Computed values

Bi2 Li1 O6 Rb1 in R3; r2SCAN meta-GGA; net magnetic moment μ 0.00 μ_B/atom